Zr₂Br₅Cl in Amm2, Nb incorporated on the Zr sublattice (NbZr), 1 in 8 by rVV10 → substitution energy 2.3 eV
CaV₂O₅ in P2₁/m, Cd incorporated on the vanadium sublattice (Cd_V), 1 in 8 by GGA-PBEsol (remark: doubtful: it relaxed to a cell whose proportions differ from the given one's by over 8%) → substitution energy 3.5 eV
kagome KV₃Sb₅, Si incorporated on the Sb sublattice (Si_Sb) (3-fold site), 1 in 15 by r²SCAN → substitution energy 0.4 eV
Sn₂SSe in R3m, Ga incorporated on the Sn sublattice (GaSn) (next to 3 S), 1 in 14 by rVV10 → substitution energy 0.2 eV